First-principles data

Task: estimate the HISS result for the (110) TaZn$_{8}$ surface (I4/mmm) (11.6 Å thick).
Answer: calculated band gap 0.00 eV

Q: What does HISS+SOC give for the (100) Ag$_{2}$HgGeSe$_{4}$ surface (I-42m) (8.8 Å thick)?
A: The calculated band gap is 1.24 eV.

Q: What does HSE12s+SOC give for the (100) Ba$_{2}$GaSnAs surface (P2$_{1}$/m) (15.0 Å thick)?
A: The calculated band gap is 0.18 eV.

Q: What does DFT-HSE06 give for Sr2TaNbO6 (Fm-3m)?
A: The calculated band gap is 0.00 eV.